Relaxed structures from a DFT study of these cases:
- bulk polar (Pca21) Hf0.5Zr0.5O2; ordered alloy, stress-free
- bulk fcc Rh; stress-free
- a shorted capacitor of polar (Pca21) Hf0.5Zr0.5O2 (111) between Rh(111) electrodes; 6 cation planes thick, ordered alloy, fcc Rh strained to fit the film, abrupt single-domain model

They can include metastable forms, forms that only their symmetry keeps from distorting, and reference structures, such as a clean host or a free molecule. Many lattices were held, and may come from another functional. Learned potentials proposed many of the starting structures, and made any amorphous part.

A periodic stack of film and electrode (12 Hf, 47 O, 35 Rh and 12 Zr atoms), relaxed in r2SCAN+rVV10 with its third lattice vector free:
106
Lattice="-3.4862 6.227 0 -7.2698 0 0 0.8375 -3.6597 28.9048" pbc="T T T"
Hf -8.886 2.887 0.033
O -3.41 1.698 0.493
O -5.148 5.309 0.511
O -8.971 5.619 0.783
O -7.686 1.441 1.078
O -5.266 2.966 1.818
O -2.117 3.298 2.001
O -6.937 5.926 2.263
Hf -3.528 1.835 2.608
Hf -5.29 4.768 2.858
Zr -8.751 5.073 2.861
Zr -7.165 1.663 2.973
O -3.487 5.729 2.956
O -7.181 3.693 3.484
O -5.237 1.006 3.62
O -1.878 1.204 3.702
O -3.971 3.342 3.937
O -8.738 5.105 5.013
O -5.609 5.052 5.002
O -7.118 1.796 5.198
Hf -7.232 3.792 5.658
Zr -1.704 0.788 5.827
Zr -3.633 3.924 5.819
Hf -5.515 0.733 5.914
O -2.008 2.807 5.887
O -7.265 -0.357 6.395
O -5.283 2.875 6.515
O -3.582 0.483 6.582
O -7.741 4.144 7.576
O -1.188 1.249 7.892
O -5.656 0.807 8.029
O -3.296 3.901 8.02
O -5.467 4.998 8.501
Hf -7.315 -0.342 8.666
Zr -3.778 -0.289 8.709
Zr -5.189 2.907 8.754
Hf -8.919 2.951 8.885
O -3.489 1.716 9.274
O -5.463 -1.162 9.637
O -6.971 2.646 9.708
O -0.614 0.094 10.525
O -4.577 3.485 10.698
O -3.302 -0.302 10.853
O -9.118 2.923 11.002
O -5.472 0.878 11.494
Hf -3.54 1.753 11.504
Zr -7.3 1.796 11.666
Zr -5.166 -1.235 11.754
Hf -1.654 -1.178 11.9
O -6.9 3.814 12.299
O -1.797 0.94 12.601
O -6.967 -1.332 12.682
O -4.219 2.411 13.258
O -4.445 -0.593 13.666
O -6.883 1.784 13.796
O -1.824 -1.136 14.051
O -8.904 3.127 14.345
Hf -7.023 3.879 14.511
Zr -3.517 3.856 14.647
Zr -1.351 0.885 14.705
Hf -5.174 0.97 14.686
O -6.806 -0.296 15.235
O -3.251 1.324 15.334
O -5.336 2.984 15.391
Rh -6.167 0.088 17.237
Rh -4.106 -1.66 17.276
Rh -3.466 1.029 17.337
Rh -8.155 1.947 17.35
Rh -1.477 -0.752 17.401
Rh -5.551 2.828 17.384
Rh -2.894 3.708 17.425
Rh -4.593 -0.132 19.438
Rh -2.564 -1.93 19.495
Rh -7.196 -1.03 19.54
Rh -1.948 0.755 19.522
Rh -6.599 1.617 19.471
Rh -3.988 2.516 19.498
Rh -8.625 3.431 19.563
Rh -5.054 1.353 21.644
Rh -1 -2.207 21.671
Rh -5.632 -1.317 21.689
Rh -3.02 -0.424 21.664
Rh -7.675 0.457 21.688
Rh -2.434 2.229 21.697
Rh -7.091 3.128 21.673
Rh -6.687 -2.486 23.841
Rh -4.078 -1.59 23.822
Rh -1.473 -0.699 23.839
Rh -6.17 0.167 23.839
Rh -5.562 2.827 23.8
Rh -3.505 1.117 23.864
Rh -8.181 1.952 23.915
Rh -2.568 -1.875 25.926
Rh -4.574 -0.051 25.936
Rh -5.096 -2.728 26.023
Rh -7.152 -0.955 25.972
Rh -3.976 2.563 26
Rh -1.965 0.77 26.095
Rh -6.569 1.718 26.074
O -0.466 -2.315 27.635
O -4.834 -2.388 28.056
O -2.355 0.415 28.212
Zr -4.245 -0.5 28.625
Hf -9.853 2.522 28.582
Zr -6.318 2.277 28.736
O -6.28 0.172 28.831
